The reaction Si-O + CH3OH → Si-OCH3 + H-O of one molecule with one Si-O bond in amorphous organosilicate dielectric (SiCOH) with a CH2 bridge fraction of 0.25 (model composition Si32C16O48H32) (at one 1.62 Å bond picked as typical, with the attacked Si bonded to 3 O and 1 C, and the leaving O to 2 Si at an angle of 143° to the bond, at the transition state) was studied in r²SCAN+rVV10 (remark: the glass is a bond-switching model; a higher saddle may lie on the way), where its Bader charge of the attacked Si equals 3.16 e, its Bader charge of the leaving O equals -1.50 e, its Bader charge of the molecule's O equals -1.37 e and its Bader charge of the transferred H equals 0.66 e.

Within r²SCAN+rVV10, the reaction Si-CH3 + H2S → Si-SH + CH4 of one molecule with one Si-CH3 bond in hydrogenated amorphous silicon carbide (SiC:H) with 42% H (modelled as Si40C44H60) (at one 1.88 Å bond picked as typical, with the attacked Si bonded to 4 C, and the leaving C to 3 H and 1 Si at angles of 106°, 108° and 120° to the bond, with the molecule beside it, before it reacts) (remark: the glass is a bond-switching model) is found to have a Bader charge of the attacked Si of 2.78 e, a Bader charge of the leaving C of -0.72 e, a Bader charge of the molecule's S of 0.09 e and a Bader charge of the transferred H of -0.03 e.

Within r²SCAN+rVV10, the reaction Si-O + HCl → Si-Cl + H-O of one molecule with one Si-O bond in low-density amorphous SiO2 (at one 1.63 Å bond picked as typical, with the attacked Si bonded to 4 O, and the leaving O to 2 Si at an angle of 127° to the bond, with the molecule beside it, before it reacts) (remark: the glass is a bond-switching model) is found to have a Bader charge of the attacked Si of 3.26 e, a Bader charge of the leaving O of -1.62 e, a Bader charge of the molecule's Cl of -0.35 e and a Bader charge of the transferred H of 0.35 e.

The reaction Si-O + H2S → Si-SH + H-O of one molecule with one Si-O bond in organosilicate glass (SiCOH) with CH3/Si = 1/3 (Si30C10O55H30 model) (at one 1.62 Å bond picked as typical, with the attacked Si bonded to 4 O, and the leaving O to 2 Si at an angle of 137° to the bond, with the molecule beside it, before it reacts) was studied in r²SCAN+rVV10 (remark: the glass is a bond-switching model), where its Bader charge of the attacked Si equals 3.27 e, its Bader charge of the leaving O equals -1.64 e, its Bader charge of the molecule's S equals 0.08 e and its Bader charge of the transferred H equals -0.02 e.

Within r²SCAN+rVV10, the reaction Si-N + HBr → Si-Br + H-N of one molecule with one Si-N bond in silicon-rich hydrogenated amorphous silicon nitride (SiN:H) with 13% H (modelled as Si52N56H16) (at one 1.78 Å bond picked for a low transition state, with the attacked Si bonded to 3 N and 1 Si, and the leaving N to 3 Si at angles of 103° and 113° to the bond, with the molecule beside it, before it reacts) (remark: the glass is a bond-switching model) is found to have a Bader charge of the attacked Si of 2.71 e, a Bader charge of the leaving N of -2.27 e, a Bader charge of the molecule's Br of -0.23 e and a Bader charge of the transferred H of 0.20 e.

Within r²SCAN+rVV10, the reaction Si-O + CH3OH → Si-OCH3 + H-O of one molecule with one Si-O bond in organosilica glass (SiCOH) with equimolar CH3 and Si (model composition Si22C22O33H66) (at one 1.63 Å bond picked for a low transition state, with the attacked Si bonded to 3 O and 1 C, and the leaving O to 2 Si at an angle of 132° to the bond, before the molecule comes) (remark: the glass is a bond-switching model) is found to have a Bader charge of the attacked Si of 3.16 e and a Bader charge of the leaving O of -1.64 e.

The reaction Si-O + H2 → Si-H + H-O of one molecule with one Si-O bond in MgSiO3 (amorphous) (at one 1.63 Å bond picked as typical, with the attacked Si bonded to 4 O, and the leaving O to 1 Si and 2 Mg at angles of 117° and 125° to the bond, at the transition state) was studied in r²SCAN+rVV10 (remark: a learned potential made the glass; other bonds change too; the highest of 3 saddles; a higher saddle may lie on the way), where its Bader charge of the attacked Si equals 3.18 e, its Bader charge of the leaving O equals -1.54 e, its Bader charge of the molecule's attacking H equals -0.70 e and its Bader charge of the transferred H equals 0.64 e.

Within r²SCAN+rVV10, the reaction Si-Si + H2S → Si-SH + H-Si of one molecule with one Si-Si bond in amorphous hydrogenated silicon with 10 at.% hydrogen content (simulated as H12Si108) (at one 2.45 Å bond picked for a low product, with the attacked Si bonded to 1 H and 3 Si, and the leaving Si to 4 Si at angles of 109°, 119° and 122° to the bond, at the transition state) (remark: a learned potential made the glass; other bonds change too) is found to have a Bader charge of the attacked Si of 0.86 e, a Bader charge of the leaving Si of 0.05 e, a Bader charge of the molecule's S of -0.32 e and a Bader charge of the transferred H of -0.23 e.

The reaction Si-N + HBr → Si-Br + H-N of one molecule with one Si-N bond in Hf2Si2O5N2 (amorphous) (at one 1.78 Å bond picked for a low product and as typical, with the attacked Si bonded to 3 O and 1 N, and the leaving N to 3 Si at angles of 116° and 120° to the bond, with the molecule beside it, before it reacts) was studied in r²SCAN+rVV10 (remark: a learned potential made the glass; other bonds change too), where its Bader charge of the attacked Si equals 3.19 e, its Bader charge of the leaving N equals -2.29 e, its Bader charge of the molecule's Br equals -0.21 e and its Bader charge of the transferred H equals 0.22 e.

The reaction Si-C + HBr → Si-Br + H-C of one molecule with one Si-C bond in a-SiOCN containing 11 at.% H (Si40O40N18C10H14 cell) (at one 1.88 Å bond picked as typical, with the attacked Si bonded to 2 O, 1 N and 1 C, and the leaving C to 2 H and 2 Si at angles of 106°, 106° and 129° to the bond, with the molecule beside it, before it reacts) was studied in r²SCAN+rVV10 (remark: the glass is a bond-switching model), where its Bader charge of the attacked Si equals 3.11 e, its Bader charge of the leaving C equals -1.50 e, its Bader charge of the molecule's Br equals -0.25 e and its Bader charge of the transferred H equals 0.25 e.

The reaction Si-CH3 + H2S → Si-SH + CH4 of one molecule with one Si-CH3 bond in porous organosilicate glass (SiCOH) with a CH3:Si ratio of 2:3 (Si27C18O45H54 model) (at one 1.84 Å bond picked for a low transition state, with the attacked Si bonded to 3 O and 1 C, and the leaving C to 3 H and 1 Si at angles of 111°, 111° and 112° to the bond, before the molecule comes) was studied in r²SCAN+rVV10 (remark: the glass is a bond-switching model), where its Bader charge of the attacked Si equals 3.16 e and its Bader charge of the leaving C equals -0.80 e.

Within r²SCAN+rVV10, the reaction Si-O + H2 → Si-H + H-O of one molecule with one Si-O bond in amorphous Zn2SiO4 (at one 1.62 Å bond picked for a low transition state, with the attacked Si bonded to 4 O, and the leaving O to 1 Si and 2 Zn at angles of 120° and 141° to the bond, at the transition state) (remark: a learned potential made the glass; other bonds change too; reducing the cations instead may be far more favourable; the attacked bond doesn't fully break) is found to have a Bader charge of the attacked Si of 3.23 e, a Bader charge of the leaving O of -1.50 e, a Bader charge of the molecule's attacking H of -0.41 e and a Bader charge of the transferred H of 0.67 e.

The reaction Si-O + H2 → Si-H + H-O of one molecule with one Si-O bond in ZrSiO4 (amorphous) (at one 1.65 Å bond picked as typical, with the attacked Si bonded to 4 O, and the leaving O to 1 Si and 2 Zr at angles of 98° and 139° to the bond, in the product) was studied in r²SCAN+rVV10 (remark: a learned potential made the glass; the attacked bond doesn't fully break), where its Bader charge of the attacked Si equals 3.12 e, its Bader charge of the leaving O equals -1.42 e, its Bader charge of the molecule's attacking H equals -0.68 e and its Bader charge of the transferred H equals 0.65 e.

The reaction Si-O + CH3OH → Si-OCH3 + H-O of one molecule with one Si-O bond in La2Si2O7 (amorphous) (at one 1.66 Å bond picked as typical, with the attacked Si bonded to 4 O, and the leaving O to 2 Si at an angle of 118° to the bond, before the molecule comes) was studied in r²SCAN+rVV10 (remark: a learned potential made the glass), where its Bader charge of the attacked Si equals 3.21 e and its Bader charge of the leaving O equals -1.65 e.

The reaction Si-Si + H2 → Si-H + H-Si of one molecule with one Si-Si bond in amorphous SiO_x (x = 1.5) in a supercell of composition Si44O66 (at one 2.41 Å bond picked as typical, with the attacked Si bonded to 4 Si, and the leaving Si to 2 O and 2 Si at angles of 102°, 110° and 118° to the bond, at the transition state) was studied in r²SCAN+rVV10 (remark: the glass is a bond-switching model; other bonds change too), where its Bader charge of the attacked Si equals 0.40 e, its Bader charge of the leaving Si equals 2.24 e, its Bader charge of the molecule's attacking H equals -0.48 e and its Bader charge of the transferred H equals -0.46 e.

Within r²SCAN+rVV10, the reaction Si-O + H2S → Si-SH + H-O of one molecule with one Si-O bond in amorphous silicon oxycarbide with 9% C and no H (modelled as Si42C10O64) (at one 1.68 Å bond picked for a low transition state, with the attacked Si bonded to 3 O and 1 C, and the leaving O to 2 Si at an angle of 125° to the bond, at the transition state) (remark: the glass is a bond-switching model) is found to have a Bader charge of the attacked Si of 2.99 e, a Bader charge of the leaving O of -1.52 e, a Bader charge of the molecule's S of -0.37 e and a Bader charge of the transferred H of 0.41 e.

Within r²SCAN+rVV10, the reaction Si-O + HF → Si-F + H-O of one molecule with one Si-O bond in Y2Si2O7 (amorphous) (at one 1.61 Å bond picked for a low transition state, with the attacked Si bonded to 4 O, and the leaving O to 1 Si and 2 Y at angles of 88° and 141° to the bond, in the product) (remark: a learned potential made the glass; other bonds change too; the molecule splits at another bond first; the attacked bond doesn't fully break) is found to have a Bader charge of the attacked Si of 3.25 e, a Bader charge of the leaving O of -1.49 e, a Bader charge of the molecule's F of -0.85 e and a Bader charge of the transferred H of 0.68 e.